DFT results

Within rev-vdW-DF2, an ordered monolayer of the phosphonic acid C12H11O3P (R-PO(OH)2 → RPO3H* + ½ H2, R = biphenyl-4-yl) on unfunctionalized RuAl(110) (grafting density 3.19 molecules/nm², 2 per simulation cell) (remark: this kind of calculation missed its lab check; r2SCAN+rVV10's magnetism here may be an artefact) is found to have a monolayer thickness (from the uncoated surface's top atom to the molecules', not counting H) of 9.4 Å.
Within rev-vdW-DF2, an ordered monolayer of the sulfonic acid C6H6O3S (R-SO3H → RSO3* + ½ H2, R = phenyl) on unfunctionalized TiN(100) (grafting density 3.2 molecules/nm², 2 per simulation cell) (remark: this kind of calculation missed its lab check) is found to have a monolayer thickness (from the uncoated surface's top atom to the molecules', not counting H) of 6.0 Å.
An ordered monolayer of the thiol C18H38S (R-SH → RS* + ½ H2, R = octadecyl) on bare W(110) (4.72 molecules per nm², 1 per cell) was studied in rev-vdW-DF2 (remark: this kind of calculation missed its lab check), where its monolayer thickness (from the uncoated surface's top atom to the molecules', not counting H) equals 21.0 Å.
Within rev-vdW-DF2, an ordered monolayer of the phosphonic acid C12H27O3P (R-PO(OH)2 → RPO3* + H2, R = dodecyl) on clean Ir(111) (grafting density 4.49 molecules/nm², 2 per simulation cell) (remark: this kind of calculation missed its lab check) is found to have a monolayer thickness (from the uncoated surface's top atom to the molecules', not counting H) of 14.8 Å.
An ordered monolayer of the sulfonic acid C10H5F17O3S (R-SO3H → RSO3* + ½ H2, R = 1H,1H,2H,2H-perfluorodecyl) on clean Ta(110) (grafting density 3.26 molecules/nm², 1 per simulation cell) was studied in rev-vdW-DF2 (remark: this kind of calculation missed its lab check), where its monolayer thickness (from the uncoated surface's top atom to the molecules', not counting H) equals 14.9 Å.
Within rev-vdW-DF2, an ordered monolayer of the alcohol C8H18O (R-OH → RO* + H*, R = octyl, H* on a surface anion) on clean α-Al$_2$O$_3$(1$\bar{1}$02) surface (grafting density 4.11 molecules/nm², 1 per simulation cell) (remark: this kind of calculation missed its lab check) is found to have a monolayer thickness (from the uncoated surface's top atom to the molecules', not counting H) of 8.5 Å.
Within rev-vdW-DF2, an ordered monolayer of the thiol C11H24OS (R-SH → RS* + ½ H2, R = 11-hydroxyundecyl) on clean Ag(111) (grafting density 4.63 molecules/nm², 1 per simulation cell) (remark: this kind of calculation missed its lab check; without the metal adatoms that real thiolates bind) is found to have a monolayer thickness (from the uncoated surface's top atom to the molecules', not counting H) of 14.1 Å.
An ordered monolayer of the thiol C10H5F17S (R-SH → RS* + ½ H2, R = 1H,1H,2H,2H-perfluorodecyl) on clean Nb(110) (grafting density 3.26 molecules/nm², 1 per simulation cell) was studied in rev-vdW-DF2 (remark: this kind of calculation missed its lab check), where its monolayer thickness (from the uncoated surface's top atom to the molecules', not counting H) equals 13.7 Å.
An ordered monolayer of the thiol C11H25NS (R-SH → RS* + ½ H2, R = 11-aminoundecyl) on clean Co(0001) (grafting density 5.44 molecules/nm², 2 per simulation cell) was studied in rev-vdW-DF2 (remark: this kind of calculation missed its lab check), where its monolayer thickness (from the uncoated surface's top atom to the molecules', not counting H) equals 16.0 Å.
Within rev-vdW-DF2, an ordered monolayer of the sulfonic acid C4H10O3S (R-SO3H → RSO3* + H*, R = butyl, H* on a surface anion) on bare tetragonal SrTiO3(001), TiO2-ended (grafting density 2.2 molecules/nm², 2 per simulation cell) (remark: this kind of calculation missed its lab check) is found to have a monolayer thickness (from the uncoated surface's top atom to the molecules', not counting H) of 4.8 Å.
Within rev-vdW-DF2, an ordered monolayer of the carboxylic acid C12H24O2 (R-COOH → RCOO* + H*, R = undecyl, H* on a surface anion) on unfunctionalized GaN(10$\bar{1}$0) (grafting density 2.43 molecules/nm², 2 per simulation cell) (remark: this kind of calculation missed its lab check) is found to have a monolayer thickness (from the uncoated surface's top atom to the molecules', not counting H) of 8.3 Å.
Within rev-vdW-DF2, an ordered monolayer of the thiol C8H18S (R-SH → RS* + ½ H2, R = octyl) on β-Mo$_2$N, clean (001) surface (grafting density 5.54 molecules/nm², 1 per simulation cell) (remark: this kind of calculation missed its lab check; r2SCAN+rVV10's magnetism here may be an artefact) is found to have a monolayer thickness (from the uncoated surface's top atom to the molecules', not counting H) of 11.2 Å.
An ordered monolayer of the carboxylic acid C12H22O2 (R-COOH → RCOO* + H*, R = undec-10-enyl, H* on a surface anion) on bare monoclinic ZrO2(-111) (4.51 molecules per nm², 2 per cell) was studied in rev-vdW-DF2 (remark: this kind of calculation missed its lab check), where its monolayer thickness (from the uncoated surface's top atom to the molecules', not counting H) equals 12.3 Å.
Within rev-vdW-DF2, an ordered monolayer of the alkyne C6H10 (Si-H* + R-C≡CH → Si-CH=CHR*, R = butyl) on Si(110), with one H on each top Si atom (3.19 molecules per nm², 2 per cell) (remark: this kind of calculation missed its lab check) is found to have a monolayer thickness (from the uncoated surface's top atom to the molecules', not counting H) of 5.2 Å.
An ordered monolayer of the phosphonic acid C12H11O3P (R-PO(OH)2 → RPO3H* + ½ H2, R = biphenyl-4-yl) on bare Au(111) (3.43 molecules per nm², 1 per cell) was studied in rev-vdW-DF2 (remark: this kind of calculation missed its lab check; without the herringbone reconstruction), where its monolayer thickness (from the uncoated surface's top atom to the molecules', not counting H) equals 10.2 Å.
Within rev-vdW-DF2, an ordered monolayer of the phosphonic acid C6H6F9O3P (R-PO(OH)2 → RPO3H* + H*, R = 1H,1H,2H,2H-perfluorohexyl, H* on a surface anion) on bare AlN(10-10) (2.59 molecules per nm², 2 per cell) (remark: this kind of calculation missed its lab check; protons moved, so the layer isn't quite the equation's product) is found to have a monolayer thickness (from the uncoated surface's top atom to the molecules', not counting H) of 8.1 Å.
Within rev-vdW-DF2, an ordered monolayer of the carboxylic acid C5H10O2 (R-COOH → RCOO* + H*, R = butyl, H* on a surface anion) on uncovered (10$\bar{1}$0) surface of hexagonal wurtzite-type ZnO (grafting density 2.98 molecules/nm², 1 per simulation cell) (remark: this kind of calculation missed its lab check) is found to have a monolayer thickness (from the uncoated surface's top atom to the molecules', not counting H) of 4.9 Å.
An ordered monolayer of the phosphonic acid C7H9O3P (R-PO(OH)2 → RPO3H* + ½ H2, R = benzyl) on clean Mo(110) (grafting density 4.77 molecules/nm², 2 per simulation cell) was studied in rev-vdW-DF2 (remark: this kind of calculation missed its lab check), where its monolayer thickness (from the uncoated surface's top atom to the molecules', not counting H) equals 8.0 Å.
An ordered monolayer of the phosphonic acid C18H39O3P (R-PO(OH)2 → RPO3* + H2, R = octadecyl) on unfunctionalized NiAl(110) (grafting density 3.46 molecules/nm², 2 per simulation cell) was studied in rev-vdW-DF2 (remark: this kind of calculation missed its lab check; the molecules pull a cation off the surface, and may etch it), where its monolayer thickness (from the uncoated surface's top atom to the molecules', not counting H) equals 17.0 Å.
An ordered monolayer of the carboxylic acid C12H24O3 (R-COOH → RCOO* + ½ H2, R = 11-hydroxyundecyl) on clean Al(111) (grafting density 3.63 molecules/nm², 1 per simulation cell) was studied in rev-vdW-DF2 (remark: this kind of calculation missed its lab check), where its monolayer thickness (from the uncoated surface's top atom to the molecules', not counting H) equals 12.5 Å.
An ordered monolayer of the amine C10H6F17N (R-NH2 → RNH2*, R = 1H,1H,2H,2H-perfluorodecyl) on clean Pt(111) (grafting density 3 molecules/nm², 1 per simulation cell) was studied in rev-vdW-DF2 (remark: this kind of calculation missed its lab check), where its monolayer thickness (from the uncoated surface's top atom to the molecules', not counting H) equals 11.9 Å.
An ordered monolayer of the sulfonic acid C12H26O3S (R-SO3H → RSO3* + ½ H2, R = dodecyl) on clean Ni(111) (grafting density 4.81 molecules/nm², 1 per simulation cell) was studied in rev-vdW-DF2 (remark: this kind of calculation missed its lab check), where its monolayer thickness (from the uncoated surface's top atom to the molecules', not counting H) equals 16.4 Å.
Within rev-vdW-DF2, an ordered monolayer of the amine C8H19N (R-NH2 → RNH2*, R = octyl) on unfunctionalized MgO(100) (grafting density 3.25 molecules/nm², 2 per simulation cell) (remark: this kind of calculation missed its lab check) is found to have a monolayer thickness (from the uncoated surface's top atom to the molecules', not counting H) of 8.2 Å.
An ordered monolayer of the thiol C11H22S (R-SH → RS* + ½ H2, R = undec-10-enyl) on clean Cu(100) (grafting density 3.94 molecules/nm², 1 per simulation cell) was studied in rev-vdW-DF2 (remark: this kind of calculation missed its lab check; without the metal adatoms that real thiolates bind), where its monolayer thickness (from the uncoated surface's top atom to the molecules', not counting H) equals 11.2 Å.